- triclinic MgCdZnSe3 (magnesium cadmium zinc selenide) [P1, No. 1]: DFT (PBEsol) shear modulus (Hill average) 18.53 GPa, Young's modulus (Hill average) 49.88 GPa, highest zone-centre vibration of the computed cell 288.1 cm⁻¹, energy of mixing from Mg2ZnSe3 and Cd2ZnSe3 in the Cc structure 0.249 meV/atom, Poisson's ratio (Hill average) 0.346, longitudinal speed of sound in a polycrystal 4.059 km/s
- La3ZrO [Pm-3m]: SevenNet-l3i5 (machine-learned potential) shear modulus (Hill average) 17.69 GPa, Young's modulus (Hill average) 48.47 GPa, elastic constant C11 94.06 GPa, elastic constant C12 46.42 GPa, elastic constant C44 14.47 GPa, Poisson's ratio (Hill average) 0.370
- Ca3SbIBr2 [P4/mmm]: SevenNet-0 (machine-learned potential) shear modulus (Hill average) 13.01 GPa, Young's modulus (Hill average) 34.47 GPa, elastic constant C11 70.08 GPa, elastic constant C12 11.29 GPa, elastic constant C13 13.72 GPa, elastic constant C33 77.69 GPa
- rhombohedral Ba3SiSeS3O [R3m, No. 160]: DFT (PBEsol) shear modulus (Hill average) 17.37 GPa, Young's modulus (Hill average) 45.79 GPa, elastic constant C11 83.16 GPa, elastic constant C12 43.99 GPa, elastic constant C13 27.12 GPa, elastic constant C33 44.18 GPa
- monoclinic AuK4I2Cl [P2/m, No. 10]: DFT (PBEsol) shear modulus (Hill average) 6.72 GPa, Young's modulus (Hill average) 17.25 GPa, Poisson's ratio (Hill average) 0.284, longitudinal speed of sound in a polycrystal 2.518 km/s, transverse speed of sound in a polycrystal 1.383 km/s
- trigonal Hg5CdS2Te4 [P3m1, No. 156]: MACE-MPA-0 (machine-learned potential) shear modulus (Hill average) 13.80 GPa, Young's modulus (Hill average) 36.81 GPa, elastic constant C11 60.16 GPa, elastic constant C12 28.59 GPa, elastic constant C13 21.96 GPa, elastic constant C33 67.85 GPa
- rhombohedral RbZn4P2Bi [R-3m, No. 166]: PET-MAD-S 1.6 (machine-learned potential) shear modulus (Hill average) 26.26 GPa, Young's modulus (Hill average) 66.37 GPa, elastic constant C11 97.17 GPa, elastic constant C12 30.72 GPa, elastic constant C13 24.69 GPa, elastic constant C33 72.40 GPa
- Mg3ZnSi2O8 [P-3m1]: PET-OMat-S+D3(BJ) (machine-learned potential) shear modulus (Hill average) 53.35 GPa, Young's modulus (Hill average) 140.3 GPa, elastic constant C11 167.1 GPa, elastic constant C12 106.7 GPa, elastic constant C13 67.44 GPa, elastic constant C33 345.7 GPa
- tetragonal Mo-Co-Ni-Al compound Mo2Co5NiAl4 [I4/mmm, No. 139]: SevenNet-l3i5 (machine-learned potential) shear modulus (Hill average) 70.22 GPa, Young's modulus (Hill average) 189.5 GPa, highest zone-centre vibration of the computed cell 375.3 cm⁻¹, energy of mixing from MoNi3Al2 and MoCo3Al2 in the P4/mmm structure 5.052 meV/atom, Poisson's ratio (Hill average) 0.349, longitudinal speed of sound in a polycrystal 6.464 km/s
- orthorhombic ordered Ga1.5Al1.5P2Bi [Pmm2, No. 25]: DFT (PBEsol) shear modulus (Hill average) 36.55 GPa, Young's modulus (Hill average) 92.90 GPa, Poisson's ratio (Hill average) 0.271, longitudinal speed of sound in a polycrystal 4.869 km/s, transverse speed of sound in a polycrystal 2.730 km/s
- orthorhombic Bi4S3O4 [Amm2, No. 38]: SevenNet-l3i5 (machine-learned potential) shear modulus (Hill average) 22.69 GPa, Young's modulus (Hill average) 61.81 GPa, Poisson's ratio (Hill average) 0.362, longitudinal speed of sound in a polycrystal 3.625 km/s, transverse speed of sound in a polycrystal 1.687 km/s, elastic Debye temperature 212.5 K
- tetragonal ordered Hg0.5Zn0.5Se0.25Te0.75 [P-4m2, No. 115]: DFT-LDA shear modulus (Hill average) 19.17 GPa, Young's modulus (Hill average) 51.40 GPa, elastic constant C11 82.90 GPa, elastic constant C12 32.69 GPa, elastic constant C13 45.88 GPa, elastic constant C33 69.08 GPa
- orthorhombic MnCd3O4 (manganese cadmium oxide) [Pmmm, No. 47]: MACE-MPA-0 (machine-learned potential) (remark: not the ground state) shear modulus (Hill average) 46.95 GPa, Young's modulus (Hill average) 126.2 GPa, Poisson's ratio (Hill average) 0.344, longitudinal speed of sound in a polycrystal 5.237 km/s, transverse speed of sound in a polycrystal 2.553 km/s, elastic Debye temperature 361.8 K
- hexagonal Y-Cu-Zn compound YCu2Zn3 [P6/mmm, No. 191]: SevenNet-l3i5 (machine-learned potential) shear modulus (Hill average) 34.25 GPa, Young's modulus (Hill average) 91.32 GPa, elastic constant C11 133.6 GPa, elastic constant C12 64.99 GPa, elastic constant C13 66.92 GPa, elastic constant C33 158.8 GPa
- tetragonal ordered V3W0.5Mo0.5 [P4/mmm, No. 123]: PET-OMAD-S (machine-learned potential) shear modulus (Hill average) 27.50 GPa, Young's modulus (Hill average) 78.73 GPa, elastic constant C11 226.3 GPa, elastic constant C12 192.3 GPa, elastic constant C13 153.7 GPa, elastic constant C33 267.8 GPa
- orthorhombic Al5N2P2As [Imm2, No. 44]: DFT (PBEsol) shear modulus (Hill average) 59.01 GPa, Young's modulus (Hill average) 151.1 GPa, Poisson's ratio (Hill average) 0.280, Vickers hardness (empirical estimate) 8.910 GPa, longitudinal speed of sound in a polycrystal 7.882 km/s